mBEEF predicts that CaCsAs (P4/nmm) (remark: doubtful) has a hole effective mass mh* harmonically averaged over directions of 3.112 m0.